At the PET-OMAD-S (machine-learned potential) level, cubic Sc₄SbAs₃ (Pm3̄m) shows a bulk modulus of 80 GPa.

At the PET-OMat-S (machine-learned potential) level, orthorhombic CuFe₃Pr₂B₄ (C222) shows a bulk modulus of 120 GPa.

At the GGA-PBEsol level, cubic AlCuCoTa (F4̄3m) shows a bulk modulus of 204 GPa.

At the GGA-PBEsol level, TiPd4 (I4/m) shows a bulk modulus of 201 GPa.

At the PET-OMat-S (machine-learned potential) level, rhombohedral Sn₂TlKBr₆ (R3) shows a bulk modulus of 5 GPa.

At the GFN1-xTB (tight binding) level, trigonal AlGa₅In₂P₈ (P3m1) shows a bulk modulus of 71 GPa.

According to PET-OMat-S (machine-learned potential), cubic Cu₄NbLi (F4̄3m) has a bulk modulus of 113 GPa.

According to MACE-MPA-0 (machine-learned potential), monoclinic BiAg₃Se₄ (C2/m) has a bulk modulus of 48 GPa.

According to PET-MAD-S 1.6+D3(BJ) (machine-learned potential), hexagonal CaLiP (P6̄2m) has a bulk modulus of 52 GPa.

At the GGA-PBEsol level, tetragonal Al₇Lu₂Mg (P4̄m2) shows a bulk modulus of 72 GPa.

At the rVV10 level, monoclinic Pb₃SnF₄Br₄ (Cm) shows a bulk modulus of 24 GPa.

According to HSE, orthorhombic Pt₂LuLa (Amm2) has a bulk modulus of 98 GPa.